Simulation summary

In-doped diamond (Fd-3m) with [In] = 5.5×10²¹ cm⁻³ (3.12 at.% on C sites), periodic charge-neutral doping, pristine r2SCAN lattice constants, SOC not included
functional: HSE06 on r2SCAN geometries
remark: not checked against measurements
computed E$_{C}$ − E$_{V}$ of the undoped host: 5.296 eV

Sb-doped InP (F-43m, 3.1×10²⁰ cm⁻³, 1.56% of P sites substituted), regular array of uncharged dopant atoms, r2SCAN+rVV10-optimized cell of the undoped host, spin-orbit effects omitted
functional: TASK on r2SCAN geometries
remark: not checked against measurements
computed E$_{C}$ − E$_{V}$ of the undoped host: 1.814 eV
computed energy gap between the highest occupied and lowest unoccupied bands of the doped cell on the k-point mesh: 1.783 eV

Si3Ge (P-4m2) with P on 1.04% of the Si sites (3.8×10²⁰ cm⁻³), ordered alloy, periodic array of neutral dopants, site beside 4 Si, at the undoped r2SCAN lattice, site symmetry -42m, no spin-orbit coupling
functional: r²SCAN
remark: not checked against measurements
computed E$_{C}$ − E$_{V}$ of the undoped host: 0.553 eV